Simulation summary

formula & symmetry & case & method & remark & result \\
\hline
rhombohedral Mg$_{4}$ZnSe$_{5}$ & R3m & - & G0W0 with spin-orbit coupling & - & calculated band gap E$_{g}$ 3.47 eV \\
rhombohedral Ti$_{3}$VC$_{4}$ (01$\bar{1}$8) & R$\bar{3}$m & - & r2SCAN & - & γ$_{surf}$ 1.59 J/m² \\
orthorhombic Zr$_{3}$ZnO & Cmcm & - & r2SCAN & - & superconducting gap variation across the Fermi surface (r2SCAN, SOC-corrected where applicable) 30 %; clean-limit λ$_{L}$ (r2SCAN, SOC-corrected where applicable) 70 nm; intrinsic coherence length ξ$_{0}$ (r²SCAN, SOC-corrected where applicable) 249 nm; λ⟨ω²⟩ (r2SCAN, with any SOC correction) 229 meV²; logarithmic average phonon frequency ω$_{log}$ in r2SCAN, including any spin-orbit correction 17.4 meV \\
tetragonal MgZnSi$_{2}$As$_{4}$ & I$\bar{4}$ & - & HSE06 & - & calculated band gap E$_{g}$ 1.81 eV \\
orthorhombic BaLaGa$_{3}$O$_{7}$ & Cmm2 & - & r2SCAN & - & mass per unit volume 5.49 g cm⁻³; E$_{compound}$ − E$_{competing}$ phases -7 meV per atom; cohesion energy 5.54 eV per atom \\
rhombohedral HgCd$_{2}$O$_{3}$ & R$\bar{3}$m & temperature: 300, mass of: Hg, mass: 50.0 & Boltzmann equation in r2SCAN, with Hg's mass set to 50 & - & share of κ$_{lat}$ due to interband phonon tunnelling at 300 K (r2SCAN, Boltzmann equation, mass substitution on one element) 5.05 %; Γ$_{4ph}$/Γ$_{total}$ of heat-carrying phonons at 300 K (r2SCAN, BTE, mass of one element changed) 9.1 %; mean free path Λ$_{50}$ at which the normalized cumulative κ$_{lat}$ reaches 0.5 (r²SCAN BTE, one element's mass modified, T = 300 K) 30.8 nm; a-axis lattice thermal conductivity κ$_{lat}$ at 300 K with mass substitution on one element (r2SCAN, phonon BTE) 5.66 W m⁻¹ K⁻¹; phonon thermal conductivity along the b axis at T = 300 K from r²SCAN Boltzmann transport calculations with the mass of one atomic species modified 5.66 W m⁻¹ K⁻¹; phonon thermal conductivity in the c direction at 300 K from the BTE with r2SCAN force constants and one element assigned a different mass 7.90 W m⁻¹ K⁻¹ \\
sodalite-type Mg$_{4}$P$_{6}$N$_{12}$S & - & - & r2SCAN & - & magnetic moment 0.00 μ_B/atom \\
tetragonal Cu$_{6}$TaNbTe$_{8}$ (102) & P$\bar{4}$m2 & - & r2SCAN & perhaps lowered by a distortion & γ$_{surf}$ 0.52 J/m² \\
wolframite-type ScNbO4 & P2/c & - & Boltzmann equation in r2SCAN & - & r2SCAN BTE coherent share of κ$_{lat}$ at 300 K 6.06 %; κ$_{L}$ anisotropy (max/min) at 300 K from the r²SCAN phonon BTE 1.83; smallest eigenvalue of the κ$_{L}$ tensor at 300 K (r2SCAN-BTE) 5.69 W m⁻¹ K⁻¹; average frequency-normalised phonon broadening at 300 K at the r2SCAN level 1.9 %; mean phonon thermal conductivity at 300 K calculated with the r2SCAN functional 8.31 W m⁻¹ K⁻¹ \\
orthorhombic CaPtGa & Pnma & - & the bands' velocities (r2SCAN, with PBEsol's spin-orbit correction) & - & plasma frequency (r2SCAN, with any SOC correction) 3.64 eV \\
tetragonal HgZnSe$_{2}$ & P$\bar{4}$m2 & - & Boltzmann equation in r2SCAN+rVV10 & - & κ$_{L}$ anisotropy (max/min) at 300 K from the r²SCAN phonon BTE 1.87; smallest eigenvalue of the κ$_{L}$ tensor at 300 K (r2SCAN-BTE) 0.93 W m⁻¹ K⁻¹; mode-averaged phonon linewidth normalized by frequency at 300 K in r2SCAN with van der Waals corrections 5.2 %; κ$_{l}$,avg (300 K, phonon BTE, r2SCAN) 1.48 W m⁻¹ K⁻¹ \\
orthorhombic Ca$_{3}$Nb$_{2}$O$_{8}$ & Cmce & - & HSE06 & with a line 72% as strong at 303 cm⁻¹ & wavenumber of the most intense Raman band calculated with HSE06 865 1/cm \\